Crystal; Symmetry; Case; Method; Remark; Result
Ti₂RuAl₃; P6₃/mmc, hexagonal; neutral V_Al defect, simulation box of 36 atoms; rev-vdW-DF2; -; density of states within about 0.4 eV of the Fermi energy 0.958 states/eV per atom
Ni₂Co₈Pt; C2/m, monoclinic; -; HISS; doubtful: the run may have ended in a false, metastable or unconverged electronic or spin state; "density of states within about 0.4 eV of the Fermi energy 0.252 states/eV per atom; spin polarisation in the vicinity of the Fermi level -22.09 %; maximum atom-resolved spin moment 2.295 Bohr magnetons"
Hf4TaC3N2; Cm; neutral Hf vacancy (site 2 of 4), 30-atom cell; HSE06 hybrid DFT; -; density of states within about 0.4 eV of the Fermi energy 0.150 states/eV per atom
ordered BaMg₀.₇₅Zn₀.₂₅; P4/mmm, tetragonal; neutral Zn_Mg defect (next to 8 Ba and 6 Mg), simulation box of 32 atoms; BEEF-vdW; -; density of states within about 0.4 eV of the Fermi energy 0.970 states/eV per atom
cubic TaC; -; Al_Ta defect, 1 in every 16 substituted; r2SCAN meta-GGA; -; density of states within about 0.4 eV of the Fermi energy 0.311 states/eV per atom
TiRhPdGa; I4̄m2, tetragonal; -; r2SCAN meta-GGA; doubtful: the average over energy may be far from the value at the Fermi level itself, and can even change the other way; density of states within about 0.4 eV of the Fermi energy 0.505 states/eV per atom
PdNi₇; R3̄m, rhombohedral; Cu_Ni defect (site 3 of 4), Cu doping level: 14.3%; MS-PBEl; -; "density of states within about 0.4 eV of the Fermi energy 0.906 states/eV per atom; spin polarisation in the vicinity of the Fermi level -63.27 %; total spin moment ms of the cell 4.637 Bohr magnetons; maximum atom-resolved spin moment 0.894 Bohr magnetons"
Fe₂IrRh₃Pt₃; Cm, monoclinic; -; r2SCAN meta-GGA; not the ground state; "density of states within about 0.4 eV of the Fermi energy 0.935 states/eV per atom; spin polarisation in the vicinity of the Fermi level -1.71 %; maximum atom-resolved spin moment 3.471 Bohr magnetons"